According to DFT (r2SCAN), interstitial Mo in Ga3AlP4 in P-43m (an ordered alloy) has a Bader charge of the Mo atom (defect charge +2) of 0.67 e, a Bader charge of the Mo atom (defect charge +1) of 0.49 e and a Bader charge of the Mo atom (defect charge 0) of 0.31 e. At the r2SCAN on HSE06 geometries level, C on B's site next to interstitial H in h-BN in P63/mmc (at the measured lattice, charge +1, spin 1/2, about C3v symmetry, nucleus: B with 3 N at 1.44 to 1.46 Å, 4.59 Å from the atom with the most spin, mean of 3 alike) (remark: this charge is never the stable one) shows a quadrupole coupling eQVzz/h of ¹¹B of 3.73 MHz and a net spin on the atom (in its Voronoi cell) of 0.000 electrons. At the DFT (r2SCAN) level, an extra Au atom in amorphous MoN (relaxed from the largest voids, mean over sites) (remark: a learned potential made the glass) shows a Bader charge of Au (at rest) of -0.43 e, a Bader volume of Au (at rest) of 19.4 Å³, a magnetic moment of Au (at rest) of 0 μB and a distance from Au to its nearest atom (at rest) of 2.32 Å. At the DD-PBE0 on HSE06 geometries level, an Au substitutional on Si in 4H-silicon carbide (4H polytype, charge +1, spin 1, on the hexagonal site of Si, about Cs symmetry, nucleus: C with 4 Si at 1.88 to 1.89 Å, 2.92 Å from the atom with the most spin) (remark: the ground state is unsure) shows an isotropic ¹³C hyperfine coupling a of 5.63 MHz, an axial ¹³C hyperfine coupling b (A∥ = a + 2b) of 1.83 MHz and a net spin on the atom (in its Voronoi cell) of 0.033 electrons. At the rev-vdW-DF2//r2SCAN+rVV10 level, acetylacetone (enol) adsorbed on bare monoclinic ZrO2(001) (coverage 0.93 per nm², reacted: split into C5H7O2 (on Zr) and H (on O), 1 O-H bond opened) (remark: the surface is metastable, as it has a lower form; other products may be lower) shows a reactive adsorption energy from the gas (negative if exothermic) of -3.42 eV. According to r2SCAN+rVV10//rev-vdW-DF2, the reaction MoO₂Br₂* + Si* -> MoO₂Br* + SiBr* on silicon-terminated Mo₃Si(110) precovered with 17.7 Si/nm² (simulation cell of 1.35 nm² in the surface plane) (remark: the same calculation in rev-vdW-DF2 missed its lab check on clean surfaces' barriers; the surface itself rearranges; the layer rearranges into a higher form than its reference, and a lower one may exist; the search may have missed a lower arrangement of the layer; a lower path, on which other bonds change too, may exist) has a reverse activation barrier from the separately adsorbed products of 1.16 eV and an energy of the transition state less that on the clean surface, both relative to the gas of 0.83 eV. According to r2SCAN on r2SCAN+rVV10 geometries, a C atom (bonded to 2 H, N and C; C-N 1.47 Å, C-C 1.52 Å) of intact adsorbed SiH3(NEt2) on Ir(111), with a quarter layer of O in fcc hollows (2×2) (coverage 0.98 per nm²) (remark: at best metastable, as a reacted form is lower) has a Bader charge of C (ground state) of 0.36 e, a Bader charge of C (with the core hole, counting its charge) of -0.73 e and an adsorbate's gain of Bader electrons with the core hole (which overstates the charge transfer) of 0.42. According to DFT (r2SCAN), vacancy-mediated Pd diffusion in titanium monosilicide in Pnma, #62 (Ti-site substitution plus Ti vacancy, b < c < a cell convention) has a Bader charge of Pd (at the transition state) of -0.54 e, a magnetic moment of Pd (at the transition state) of 0 μB, a relaxation volume (at the transition state) of 4.3 Å³, a shortest Pd-Si distance (at the transition state) of 2.49 Å and a shortest Pd-Ti distance (at the transition state) of 3.16 Å. At the rev-vdW-DF2 level, the band of the O-H stretch of hydrogen-bonded OH bonded to Si (the lower in wavenumber of 2 such; one mode per cell) at the reacting site after the step O-H* + O-Ru(C5H5)* → (O)2Ru* + CpH (earlier: RuCp2 binds at O-H and loses Cp as CpH) on amorphous SiO₂ slab bearing 4.1 OH per square nanometer of surface (lateral cell size 1.5 nm²) (remark: one small patch, and a learned potential made the glass; the product may have lower forms) shows a mean length of the stretching bonds of 0.991 Å. According to DFT (PBEsol), the band of the O-C stretch of CH3 bonded to O (mixed with the Si-O stretch of O bonded to C and Si; 2 modes per cell) at the reacting site after the step Si-H* + SiPh(OMe)3 → Si-SiPh(OMe)2* + MeOH on 2×1-reconstructed (100) face of silicon with one hydrogen atom chemisorbed on every dimer atom (lateral cell size 1.2 nm²) (remark: not checked against measurements; the product may have lower forms; rough, from few k-points) has an infrared intensity (per cell, summed over both in-plane directions) of 590 km/mol. According to PBEsol on rescaled r2SCAN geometries (VASP), He in an interstitial site at the coherent twin boundary with (111) twin plane in boron phosphide in F4̄3m, #216 (rotation-type twin, q=0, relative to the lowest-energy bulk site) (remark: not checked against measurements) has a site energy (0.0 Å from the fault's middle, beside 3 B and 3 P) of -0.522 eV. According to RPBE//r2SCAN+rVV10, the etch step *Zn + *OH + HF(g) → *Zn-F + H2O(g) (HF turning OH into H2O, with its F going to Zn) on a-InGaZnO₄ surface, OH coverage 6.9 nm⁻² (lateral cell area of 1.16 nm²) (remark: not checked against measurements; a better way to the gas may need less; one patch of a glass that a learned potential made; the saddle covers only part of the step; the surface is metastable, as it has a lower form) has an overall barrier (largest rise from any state to a later one, desorption included) of 0.95 eV. According to r2SCAN ΔSCF on HSE06 geometries, an O atom (bonded to 1 H at 0.96 Å and 2 In at 2.17 to 2.27 Å; bonded to the added H; 2.7 Å into the amorphous In2O3 from the interface) at an In vacancy with added 3 H (charge +6; 3.0 Å into the amorphous In2O3 from the interface) in a stack of amorphous HfO₂ film on amorphous In₂O₃ (remark: atoms' shifts narrowly missed their lab check; one small model of the interface; includes a wider rearrangement of the stack; an unsure alignment) has a core-level O 1s binding-energy shift (relative to the mean line inside the amorphous In2O3 without the defect) of 1.85 eV. At the DFT (PBEsol) level, Zr diffusion in bulk hcp Ru (remark: the same calculation in r2SCAN missed its lab check) shows a migration barrier of the pair of substitutional Zr and a vacancy on Ru sites of 2.42 eV. According to RPBE//rev-vdW-DF2, the surface reaction CH₃CH₂I(ad) → CH₂CH₂I(ad) + H(ad) on ethylbenzene-modified Mo(110) (1.7 molecules nm⁻²) (1.75 nm² cell, PhEt: ethylbenzene) (remark: the layer rearranges into a higher form than its reference, and a lower one may exist; the search may have missed a lower arrangement of the layer; the clean surface's value is doubtful; the saddle is mainly another motion than the bond's breaking; a reactant or product has no intact minimum; the clean surface's cell may differ in width; further bonds break past the saddle) has an energy of the transition state less that on the clean surface, both relative to the gas of 0.75 eV. According to r2SCAN+rVV10//rev-vdW-DF2, H* on Si-terminated NiSi₂(111) with Ni preadsorbed at a coverage of 15.6 nm⁻² (simulation cell of 1.15 nm² in the surface plane) (remark: the same calculation in rev-vdW-DF2 missed its lab check on clean surfaces) has a formation energy (against H2(g)) of -0.08 eV and a change in adsorption energy from the clean surface (positive if weaker) of 0.34 eV. At the DFT (PBEsol) level, Cl_Si substitution at the coincidence-site-lattice interface between tetragonal MoSi₂(110) and bcc Ta(110) (1 solute per 1.06 nm², 3:7 surface unit cell match, twist angle 24.7°, Ta strain 1.4% and -3.1%) (remark: the same calculation in r2SCAN missed its lab check; an idealized interface, with no sites tried inside the Ta; the conductor would break within itself first) shows a Rice-Wang change in the work of separation per solute atom (negative if embrittling) (solute on the Ta fracture surface) of -3.98 eV. At the ωB97M-V/SMD//B3LYP-D4 with 12 explicit outer waters plus a DLPNO-CCSD(T) correction found without them level, the ionization equilibrium [Cd(CH₂N₅)(H₂O)₅]⁺ ⇌ H⁺ + [Cd(CH₂N₅)(OH)(H₂O)₄] in aqueous media (ligand, in any protonation state: 5-aminotetrazolate) (remark: the same calculation in ωB97M-V/SMD missed its lab check; the method's mean absolute error on like measurements is 1.9 log units) shows a pKa at 25 °C of 9.3. At the DFT (r2SCAN) level, Al substituting for Si at the coherent interface of C54 TiSi2(001) with O-terminated α-quartz SiO2(0001) (one solute atom per 0.59 nm², matched at 1:1 surface cells, rotated by 0.1°, SiO2 strained by -2.9% and -3.4%, with a the shortest axis and c the longest) (remark: this method missed its lab check; an idealized interface, with no sites tried inside the SiO2; the host has moments that may be an artifact; the conductor would break within itself first; the fracture surfaces are metastable; the bare oxygen-rich face may have a lower form) shows a Rice-Wang change in the work of separation per solute atom (negative if embrittling) (solute on the TiSi2 fracture surface) of 1.20 eV and a change in the work of separation per area (solute on the TiSi2 fracture surface) of 0.33 J/m². According to r2SCAN+rVV10, the etch step (*N)2(*NH)Si(OH) + H2O(g) → (*N)(*NH)Si(OH)2 + *NH (H2O breaking the Si-N back bond (to *N), with a neighbouring group of the surface as the proton's relay) on β-Si₃N₄(0001) (OH: 6.0 nm⁻², NH: 6.0 nm⁻²) (periodic slab with a lateral area of 1.50 nm²) (remark: one edge is a state of the slab's back; the surface is metastable, as it has a lower form) has a highest occupied level of the slab (before the step, relative to vacuum) of -6.62 eV and a lowest unoccupied level of the slab (before the step, relative to vacuum) of -1.99 eV. At the r2SCAN+rVV10 level, the etch step *Hf + *OH + HF(g) + HF(g) → *Hf-F + HF(g) + H2O(g) (HF turning OH into H2O, with a second HF as the proton's relay) on monoclinic HfO₂(001), hydroxylated, with 7.6 bridging OH groups per square nanometre (lateral cell area of 1.06 nm²) (remark: not checked against measurements; a better way to the gas may need less; no saddle was found; the barrier from the intact adsorbed state is unknown) shows an overall barrier (largest rise from any state to a later one, desorption included) of 2.05 eV. According to DD-PBE0 on HSE06 geometries, a Zr substitutional on In complexed with a Mg substitutional on In in c-indium oxide (charge +1, spin 1/2, on the In site with 6 O at a mean 2.18 Å and the In site with 6 O at a mean 2.19 Å, about C1 symmetry, nucleus: In with 6 O at 2.13 to 2.19 Å, 2.19 Å from the atom with the most spin) (remark: the isotropic part lacks core polarization) has an isotropic ¹¹⁵In hyperfine coupling a of -158 MHz and an axial ¹¹⁵In hyperfine coupling b (A∥ = a + 2b) of -4.01 MHz. According to DFT (r2SCAN), an O atom (bonded to 4 Zn; 2.60 Å from the defect) at interstitial H (charge -1; as H on metal; nearest metals Zn at 1.7 Å, Ga at 1.9 Å, Zn at 2.1 Å, Ga at 2.4 Å and Zn at 2.9 Å) in amorphous oxide with a metal composition of In:Ga:Zn = 1:3:6 (remark: not checked against measurements; a learned potential made the glass; usually not the lowest form at this charge; without the cell's charged background, about 0.2 eV higher per unit of positive charge; with the core hole its sign may differ) has an initial-state O 1s binding-energy shift (relative to its element's mean in the defect-free film) of 0.00 eV and an initial-state O 1s binding-energy shift (relative to the same atom without the defect) of -0.17 eV. According to r2SCAN ΔSCF, a Ga atom (with a share of the trapped electrons; neighbours O at 1.88, 1.89 and 2.01 Å; nearest metal Ga at 2.43 Å; 1.48 Å from the defect) at an O vacancy (charge 0; the missing O was bonded to 3 Ga; nearest metals Ga at 1.5 Å, Ga at 1.6 Å, Ga at 2.6 Å, Ga at 3.5 Å and Zn at 3.5 Å) in amorphous oxide with a metal composition of In:Ga:Zn = 1:4:1 (remark: not checked against measurements; a learned potential made the glass) has a core-level Ga 2p binding-energy shift (relative to its element's mean in the defect-free film) of -0.42 eV.